First-principles data

## Na6PtF12 (P-1)
HSE06 results
largest unsigned sphere-projected magnetic moment among fluorine sites: 0.48 μB

## Ca3Cu3(PO4)4 (P2_1/c)
HSE06 results
largest unsigned sphere-projected magnetic moment among copper sites: 0.78 μB

## Cs2KCeBr6 (Fm-3m)
HSE06 results
largest unsigned sphere-projected magnetic moment among cerium sites: 0.99 μB

## AgPt3O6 (Cmmm)
HSE06 results
largest unsigned sphere-projected magnetic moment among silver sites: 0.36 μB
largest unsigned sphere-projected magnetic moment among oxygen sites: 0.21 μB

## KAg2Br4 (C2/c)
HSE06 results
largest unsigned sphere-projected magnetic moment among silver sites: 0.29 μB
largest unsigned sphere-projected magnetic moment among bromine sites: 0.13 μB

## CsFeGaF6 (C2)
HSE06 results
largest unsigned sphere-projected magnetic moment among iron sites: 3.51 μB

## Ba4AsSe3 (I4/mmm)
HSE06 results
largest unsigned sphere-projected magnetic moment among arsenic sites: 0.59 μB

## Mg6ZnVO8 (P4/mmm)
HSE06 results
largest unsigned sphere-projected magnetic moment among vanadium sites: 2.21 μB

## Zr2N (R-3m)
HSE06 results
largest unsigned sphere-projected magnetic moment among zirconium sites: 0.14 μB

## Pd2AuF8 (C2/m)
HSE06 results
largest unsigned sphere-projected magnetic moment among palladium sites: 0.60 μB
largest unsigned sphere-projected magnetic moment among gold sites: 0.58 μB

## CrVCl4 (C2/c)
HSE06 results
largest unsigned sphere-projected magnetic moment among chromium sites: 3.46 μB
largest unsigned sphere-projected magnetic moment among vanadium sites: 2.49 μB

## RbCo2F6 (C2/m)
HSE06 results
largest unsigned sphere-projected magnetic moment among cobalt sites: 2.96 μB
largest unsigned sphere-projected magnetic moment among fluorine sites: 0.14 μB